Simulation summary

compound & symmetry & system & method & remark & result \\
\hline
p(2×2)-reconstructed clean Si(100) with buckled dimers & - & one impact of a neutral 25 eV Ar atom, incident at 30° from the normal, on a line that passes 0.69 Å from Si at the top and 1.27 Å from Si 1.4 Å below the top, slab at 0 K & r²SCAN molecular dynamics & not checked against measurements; not converged with the k-mesh; one trajectory, not a mean & count of broken slab bonds among the remaining atoms after relaxation 4; number of bonds formed in the slab between the remaining atoms after relaxation 6 \\
Ti(CH3)Cl3 adsorbed on Al-terminated γ-TiAl(110) precovered with 3.7 CH3CH(CH2)CH3 per nm² & - & simulation cell of 1.37 nm² in the surface plane & rev-vdW-DF2 & the layer rearranges into a higher form than its reference, and a lower one may exist; may include a further rebuilding of the surface & maximum Ti-Cl bond length within the adsorbate 2.44 Å \\
a-InZnO (In:Zn = 1:2) & - & O atom (bonded to 2 In and 2 Zn; 2.63 Å from the defect) at an O vacancy holding two H (charge 0; as two H on metals; the missing O was bonded to 2 In and 2 Zn; nearest metals Zn at 1.9 Å, In at 2.4 Å, Zn at 2.6 Å, In at 2.8 Å and Zn at 3.0 Å) & HSE06 on r²SCAN geometries & such values missed their lab check; a learned potential made the glass & oxygen-17 quadrupolar coupling C_Q -2.26 MHz \\
niobium interstitial in hydrogenated SiCN glass, 39 at.% hydrogen & - & charge 0 e, most stable site in each amorphous cell, cell-averaged & r²SCAN+rVV10 on r²SCAN geometries & not checked against measurements; the glass is a bond-switching model & solution energy relative to bulk Nb 1.92 eV; E$_{sol}$ vs. isolated Nb atom -4.84 eV \\
α-cristobalite SiO$_{2}$(101) with a single-silanol density of 4.9 nm⁻² & - & band of the Si-O stretch of OH bonded to Si (mixed with the motion of the slab's own bonds; bend of OH bonded to Si; the higher in wavenumber of 2 such; 6 modes per cell) at the reacting site before the step O-MoOCl3* + NH3 → O-MoOCl2(NH2)* + HCl (earlier: MoOCl4 binds at O-H and loses Cl as HCl), lateral cell size 1.6 nm² & r²SCAN+rVV10 & - & average length of the stretching bonds 1.622 Å; k$_{∥}$ (Cartesian, interatomic, along the bond) 27.7 eV/Å²; relative weight of the specified vibration in the band 56 % \\
3C-silicon carbide & F$\bar{4}$3m & Li atom occupying a Si lattice site (Li$_\text{Si}$), q = -1, 2 unpaired spins, without phonon-carrier scattering & PBEsol (partly with r²SCAN force constants) + T-matrix and Boltzmann transport & the same calculation in r2SCAN missed its lab check on dopants that give free carriers; the defect's scattering is probably a little low; leaves out scattering by the defect's spin or reorientation; may not be converged in the phonon mesh; rough, as its electronic state depends on the k-points; sensitive to a small gap between the defect's levels & defect concentration giving Δκ$_{L}$/κ$_{L}$,0 = −10% at room temperature 5.1e+18 cm^-3; defect concentration giving Δκ$_{L}$/κ$_{L}$,0 = −50% at room temperature 7.5e+19 cm^-3 \\
monoclinic zirconia & - & In atom occupying a Zr lattice site (In$_\text{Zr}$), charge 0, spin 1/2, about C1 symmetry, nucleus: Zr with 7 O at 2.09 to 2.20 Å, 2.09 Å from the atom with the most spin & DFT-HSE06 & a lower, rearranged state exists; the isotropic part lacks core polarization & ⁹¹Zr anisotropic hyperfine coupling constant b (A∥ = a + 2b) -0.61 MHz \\
sapphire (alumina) & - & O–Ga defect pair (O$_\text{i}$–Ga$_\text{Al}$), charge -1, spin 1/2, about C1 symmetry, nucleus: Al with 6 O at 1.83 to 2.05 Å, 1.85 Å from the atom with the most spin & DD-PBE0 on HSE06 geometries & this charge is never the stable one; the isotropic part lacks core polarization & isotropic component of the aluminum-27 hyperfine interaction -13.7 MHz; ²⁷Al anisotropic hyperfine constant b (A∥ = a + 2b) 0.77 MHz \\
gas-phase abstraction Rh(C2H4)2(acac) + O → Rh(CH3C(O)CHC(CH2)O)(C2H4)2 + OH & - & acac: acetylacetonate & transition-state theory with Eckart tunneling on r²SCAN-D4//ωB97X-D3(BJ) & not checked against measurements & log₁₀ of the second-order rate constant (cm³ molecule⁻¹ s⁻¹) in the infinite-pressure limit at 100 °C -9.3; log₁₀ of the second-order rate constant (cm³ molecule⁻¹ s⁻¹) in the infinite-pressure limit at 200 °C -9.4; log₁₀ of the second-order rate constant (cm³ molecule⁻¹ s⁻¹) in the infinite-pressure limit at 300 °C -9.7; log₁₀ of the second-order rate constant (cm³ molecule⁻¹ s⁻¹) in the infinite-pressure limit at 400 °C -9.9 \\
the gas-phase dissociative electron attachment e⁻ + Co(NH2)(iPr-amd) → Co(NH2) + iPr-amd⁻ & - & iPr-amd: N,N'-diisopropylacetamidinato & ωB97M-V//ωB97X-D3(BJ) & not checked against measurements; spin-contaminated & thermochemical onset at 0 K 2.03 eV \\
the reaction Si2H6* → 2 SiH3* on Si-terminated IrSi(011) (axes b < a < c) precovered with 5.1 F per nm² & - & 1.57 nm² cell & r²SCAN+rVV10//rev-vdW-DF2 & the same calculation in rev-vdW-DF2 missed its lab check on clean surfaces' barriers; only an estimate, as no saddle converged; further bonds break past the saddle & reverse activation barrier from the separately adsorbed products 3.58 eV \\
reaction SiH$_{2}$Cl$_{2}$* → SiH$_{2}$Cl* + Cl* on Si-terminated CoSi$_{2}$(111) precovered with 3.4 (EtCp) per nm² & - & simulation cell of 1.49 nm² in the surface plane & r²SCAN+rVV10//rev-vdW-DF2 & the same calculation in rev-vdW-DF2 missed its lab check on clean surfaces' barriers; the layer has a lower arrangement that the search missed; the clean surface was searched harder than the layer; only an estimate, as no saddle converged; the clean surface's cell may differ in width & ΔΔE_TS (covered − clean, each vs. gas phase) 1.10 eV \\
gaseous Sn((CH3)3CNH)Cl3 & - & - & ωB97X-D3(BJ) & - & dipole moment μ 3.60 D \\
rearranged surface-fluorinated m-HfO$_{2}$($\bar{1}$11) slab bearing F, with HF adsorbed at an areal density of 3.1 nm⁻² & - & lateral cell area of 1.31 nm² & r²SCAN+rVV10 & a rebuilt layer, which a real surface needn't reach & valence band maximum of the slab's upper half relative to vacuum -9.12 eV; vacuum-referenced CBM projected on the upper half of the slab -3.55 eV \\
amorphous Ga-Zn oxide (Ga:Zn = 2:1) & - & O atom (bonded to 1 Ga and 2 Zn; 2.39 Å from the defect) at an O vacancy holding one H (charge -1; as H on metal; the missing O was bonded to 2 Ga and 2 Zn; nearest metals Ga at 1.6 Å, Ga at 2.1 Å, Zn at 2.4 Å, Zn at 3.3 Å and Zn at 3.4 Å) & HSE06 on r²SCAN geometries & such values missed their lab check; a learned potential made the glass; metals trap two of the electrons; includes a lasting rearrangement of the glass & oxygen-17 quadrupolar coupling C_Q 6.31 MHz \\
bare Ge(100), with buckled dimers (p(2×2)) & - & one impact of a neutral 25 eV Ar atom, incident along the normal, aimed at a point 0.1 Å from the highest Ge atom, on a line that passes 0.10 Å from Ge at the top and 1.87 Å from Ge 1.6 Å below the top, slab at 0 K, depths below the host's highest atom, negative above it & r²SCAN molecular dynamics & one trajectory, not a mean & potential energy gain after 1.2 fs 0.01 eV; potential energy gain after 7.1 fs 0.13 eV; potential energy gain after 13.1 fs 0.94 eV; potential energy gain after 19.2 fs 4.38 eV; potential energy gain after 26.6 fs 15.85 eV; potential energy gain after 31.3 fs 8.50 eV \\
amorphous Ga2O3 & - & metal with the most spin at an O vacancy holding one H (charge 0; with one electron trapped on metals) & DFT-r2SCAN & not checked against measurements; a learned potential made the glass; this method's Ga and In couplings were 30 to 70% too small in two measured radicals; the isotropic part lacks core polarization; such forms are almost never the stable ones; some sites may ionize in a larger cell & mean isotropic ⁶⁹Ga hyperfine coupling constant over 33 sites where that is Ga 2907 MHz; minimum Fermi contact coupling A$_{iso}$ of ⁶⁹Ga over the 33 sites where that is Ga 980 MHz; highest isotropic ⁶⁹Ga hyperfine coupling constant among 33 sites where that is Ga 4874 MHz; 1σ scatter of the ⁶⁹Ga Fermi contact term A$_{iso}$ across 33 sites where that is Ga 1146 MHz; isotropic ⁶⁹Ga hyperfine coupling (mean over the 18 sites where it's bonded to 3 O) 3037 MHz \\
amorphous Si2N2O with 1.7 NH2, 3.4 OH and 3.4 NH per nm² & - & O atom (bonded to N and Si of the surface) of adsorbed atomic O, coverage 0.85 per nm² & PBEsol ΔSCF on r²SCAN+rVV10 geometries & not checked against measurements; one small patch, and a learned potential made the glass; the surface is metastable, as it has a lower form; a bond of the surface opens & E$_{B}$(O 1s) − E$_{B}$(O 1s of O bonded to 2 H in gas-phase H$_{2}$O) -2.76 eV \\
clean Ru(0001) & - & band of the antisymmetric Mo-Cl stretch of Cl bonded to Mo and Ru (one mode per cell) at the reacting site after the step MoCl3* → MoCl2* + Cl* (earlier: MoCl5 dissociates at its bond to Cl, then the fragment gives Cl to the face), lateral cell size 1.0 nm² & rev-vdW-DF2 & not checked against measurements; other bonds also changed, which the equation doesn't show; the product may have lower forms & out-of-plane IR intensity per cell 0.1 km/mol \\
substitutional Re on the Ru site in amorphous Ru$_{50}$Zr$_{50}$ & - & arithmetic mean over sites & PBEsol on r²SCAN geometries & not checked against measurements; a learned potential made the glass; sites were chosen for an easy hop of the host's atom & defect-pair binding energy with a neighbouring V_Ru (positive: attractive, negative: repulsive) 0.01 eV; hopping barrier to a neighbouring vacant Ru site 1.27 eV \\
a-GaZnO (Ga:Zn = 1:1) & - & O atom (bonded to 2 Ga and 1 Zn at 1.83 to 1.99 Å), quenched sample no. 5, free of defects & HSE06 on r²SCAN geometries & such values missed their lab check; a learned potential made the glass & oxygen-17 quadrupolar coupling C_Q 4.85 MHz \\
HfSiO$_{4}$ (hafnium silicate) & I4$_{1}$/amd & vacancy–F defect pair (V$_\text{O}$–F$_\text{O}$), q = +3, point group C1 & HSE06 at r²SCAN's lattice & - & minimum F-Hf bond distance at the defect site 2.077 Å \\
hydroxylated h-La$_{2}$O$_{3}$(0001) with 10.0 OH nm⁻² & - & surface O atom (bonded to 2 H and La; donating an H bond to O; 0.7 Å above the adsorbate-free surface's top heavy atom) beside reacted SiHCl3 (split into Cl2HSi (on O) and Cl (on La)), θ = 0.83 nm⁻² & HSE06 ΔSCF on r²SCAN+rVV10 geometries & its lab check passed, but had no case like this; one of several forms of this termination; the surface is metastable, as it has a lower form; the substrate's O line converged slowly; other products may be lower; a little less sure, as it converged slowly & O 1s BE shift from the substrate signal 4.12 eV \\
gaseous CuCl(NCMe) & - & name: (acetonitrile)chlorocopper & ωB97M-V//ωB97X-D3(BJ) & - & N 2p character of the excess-electron orbital in the rearranged anion 53 %; C 2p character of the excess-electron orbital in the rearranged anion 17 %; Cu 4s character of the excess-electron orbital in the rearranged anion 13 %; C 2s character of the excess-electron orbital in the rearranged anion 6 %; contribution from outside the free atoms' occupied shells to the added electron's orbital in the rearranged anion 5 %; square root of the mean-square radius of the rearranged anion's excess-electron orbital 1.8 Å \\
wurtzite gallium nitride & - & P–Ge defect pair (P$_\text{N}$–Ge$_\text{Ga}$), charge +1, Cs symmetry, local vibrational mode: the highest of 3, mainly a stretch of Ge-P, in a phonon gap & PBEsol at r²SCAN's lattice & its lab check passed, but had no case like this & harmonic frequency 486 cm⁻¹ \\
freestanding (001)-oriented rutile GeO$_{2}$ (P42/mnm) film 10 cation layers thick & - & cell: 2×2, cell area: 78 Å², H$_{2}$O uptake: 4 per face per cell & one-shot HSE06 on r²SCAN+rVV10 orbitals and geometries & the same calculation in r2SCAN+rVV10 missed its lab check & specific surface energy (mean of both faces, relative to the crystal and free H2O at 0 K) 0.50 J m-2; energy of adsorption on the initially bare film, per H$_{2}$O (negative when energetically favoured) -2.036 eV \\
zincblende indium phosphide & - & vacancy–S defect pair (V$_\text{In}$–S$_\text{P}$), charge 0, spin 1, about Cs symmetry, nucleus: P with 3 In at 2.52 to 2.53 Å, 3.99 Å from the atom with the most spin & DFT-HSE06 & the ground state is unsure & Voronoi atomic spin population ρ 0.063 electrons; s contribution to the site's PAW-sphere spin magnetisation 0.011 electrons; p-orbital spin population in the atom's PAW sphere 0.030 electrons \\
reaction Ir(MeCp)(chd)* → Ir(chd)* + (MeCp)* on Ir(211) precovered with 7.7 O per nm² & - & 1.82 nm² cell, chd: 1,3-cyclohexadiene & optB88-vdW//rev-vdW-DF2 & the same calculation in rev-vdW-DF2 missed its lab check on clean surfaces' barriers & E$_{TS}$ − E(gas-phase reactant) -2.34 eV \\
Pd at the Σ13 (431)[$\bar{1}$11] STGB in bcc Mo & - & one solute per 1.01 nm² of GB, occupying the Mo site that is most compressed & DFT-r2SCAN & this method missed its lab check & solute binding energy relative to a substitutional site in bulk Mo, negative if bound -0.86 eV \\
the gas-phase dissociative electron attachment e⁻ + AlCl2(iPr-amd) → AlCl(iPr-amd)⁻ + Cl & - & iPr-amd: N,N'-diisopropylacetamidinato & PBE0-D3(BJ)//ωB97X-D3(BJ) & not checked against measurements & thermochemical onset at 0 K 4.45 eV \\
Hg-doped InAs (F-43m, 6.25% of In sites substituted, 1.1×10²¹ cm⁻³) & - & ordered neutral dopants, r2SCAN+rVV10 lattice parameters of the pristine host, spin-orbit coupling neglected & HSE06 on r²SCAN geometries & not checked against measurements & Fermi velocity relative to that of the undoped band, corrected for supercell zone folding 1.02; retained spectral weight (unfolded band, Fermi surface) 81 %; fraction of the band's weight on mercury at the Fermi surface 6.1 %; contribution of the replaced host atom to the band at the Fermi surface before doping 1.7 % \\
Al(iPr-amd)I adsorbed on Al-terminated NiAl(100) & - & iPr-amd: N,N'-diisopropylacetamidinate & rev-vdW-DF2 & some starts fell apart, so it may be short-lived & maximum C-N bond length within the adsorbate 1.58 Å; Al–I bond length in the adsorbate 2.58 Å \\